r2SCAN+rVV10 run on Rb4Ta5W10N20 [Pmm2] finished: magnetic moment = 0.00 μ_B/atom
r2SCAN+U run on Ca4NiFeMo2O12 [P-1] finished: maximum atomic magnetic moment μ_max = 3.47 Bohr magnetons, magnetic polarization J = 0.00 T, energy by which FM order is favored over the best competing order = -12 meV per magnetic atom
r2SCAN run on W2Al [P4/nmm] finished: magnetic moment = 0.00 μ_B/atom
the study of adsorption in HSE06 (starting from r2SCAN+rVV10's structures) run on Cd3ZnTe2Se2(230) surface [Pmn2_1] finished: Ead of O using HSE06 = 2.10 eV, Ead of S using HSE06 = 0.82 eV, HSE06 adsorption energy difference ΔE_O* − ΔE_S* = 1.28 eV
an optimally tuned hybrid (PBE-based, with a spin-orbit correction) run on BaWS4 [I4_1/acd] finished: theoretical difference between the minimum direct gap and the fundamental gap with the optimally tuned hybrid functional = 0.00 eV
r2SCAN+rVV10 run on PdPtAs4 [P21/c] finished: bulk modulus B = 143 GPa
HSE06 run on CaCu2O4 [Ibam] finished: theoretical VBM–CBM gap = 2.41 eV
r2SCAN+rVV10 run on Th3C4Sb(001) surface [I-42m] finished: surface energy = 0.62 J m-2